cubic GaP, chromium atom occupying a gallium lattice site (CrGa), defect charge -1, spin magnetic moment 4 μB | HSE06 hybrid DFT (remark: rough, as its electronic state depends on the k-points) | chromium–phosphorus distance for the 4 closest phosphorus neighbors 2.40 angstrom | Cr–P bond-stretching stiffness for each of the 4 P atoms closest to Cr 6.3 eV/Å²